Simulation summary

compound & system & method & remark & core-level Te 3d binding-energy shift (relative to Te on Si's site at charge +2) [eV] \\
\hline
c-Si & Al$_{Si}$-Te$_{Si}$ associate, charge +1, atom: Te with 3 Si at 2.60 Å and 1 Al at 2.69 Å, part of the defect & PBEsol ΔSCF on r2SCAN geometries & such values missed their lab check, which had only other elements; one k-point can split like atoms by about 0.3 eV & -0.51 \\